Within transition-state theory on r2SCAN+rVV10, the reaction HfCp(OMe)3 → C8H13HfO3* + H* (by C-H scission; HfCp(OMe)3 = (cyclopentadienyl)trimethoxohafnium) at a full inhibitor layer of acetylacetone (enol) (bound by Hacac → C5H7O2* + ½ H2; 2.7 per nm²), less one molecule per cell, on W (110), bare (1.48 nm² cell, gas at 10 Pa) (remark: not checked against measurements; from a constrained structure, not a true saddle; other bonds change too; with estimated vibrations) is found to have a log10 of the net rate per site in s⁻¹, ignoring competing reactions (150 °C) of 2.7, a log10 of the net rate per site in s⁻¹, ignoring competing reactions (250 °C) of 4.0 and a log10 of the net rate per site in s⁻¹, ignoring competing reactions (350 °C) of 4.0. The reaction TiCl4 → TiCl3* + Cl* on a-HfO2 with a surface OH coverage of 6.7 per nm² (1.19 nm² cell, gas at 10 Pa) was studied in transition-state theory on HSE06-D3(BJ)//r2SCAN+rVV10 (remark: r2SCAN+rVV10 missed its lab check on sticking probabilities; a lower path may exist; a proton moves first, over the path's highest saddle; includes a surface proton's move; one patch of a glass that a learned potential made; other bonds change too; the adsorbed molecule has a nearly broken bond; the product can fall back, so it assumes a further step that takes 1 s), where its log10 of the net rate per site in s⁻¹, ignoring competing reactions (150 °C) equals -4.6, its log10 of the net rate per site in s⁻¹, ignoring competing reactions (250 °C) equals -3.7, its log10 of the net rate per site in s⁻¹, ignoring competing reactions (350 °C) equals -3.1 and its log10 of the net rate per site in s⁻¹, ignoring competing reactions (450 °C) equals -2.7. The reaction [C2H3O2]* + MoF6 → F* + [C2H3O2]MoF5 at a full inhibitor layer of acetic acid (bound by AcOH + NH2* → C2H3O2* + NH3; 4.3 per nm²) on amorphous Si3N4 with 4.3 NH2 and 4.3 NH per nm² (1.16 nm² cell, gas at 10 Pa) was studied in transition-state theory on r2SCAN+rVV10 (remark: not checked against measurements; from a constrained structure, not a true saddle; its edge-sharing tetrahedra may be unusually reactive; one patch of a glass that a learned potential made; the slab has a lower form; with estimated vibrations), where its log10 of the net rate per site in s⁻¹, ignoring competing reactions (250 °C) equals -5.6, its log10 of the net rate per site in s⁻¹, ignoring competing reactions (400 °C) equals -4.4 and its log10 of the net rate per site in s⁻¹, ignoring competing reactions (550 °C) equals -3.6. The reaction CoCp2 → Co(C5H5)* + C5H5* (CoCp2 = bis(cyclopentadienyl)cobalt) at a full inhibitor layer of acetylacetone (enol) (bound by Hacac → C5H7O2* + ½ H2; 2.7 per nm²), less one molecule per cell, on bare Cu(111) (1.48 nm² cell, gas at 10 Pa) was studied in transition-state theory on optB88-vdW//r2SCAN+rVV10 (remark: not checked against measurements; an unconfirmed saddle; the inhibitors move aside, over an unknown barrier; with estimated vibrations), where its log10 of the net rate per site in s⁻¹, ignoring competing reactions (150 °C) equals -8.6, its log10 of the net rate per site in s⁻¹, ignoring competing reactions (250 °C) equals -6.0 and its log10 of the net rate per site in s⁻¹, ignoring competing reactions (350 °C) equals -6.9.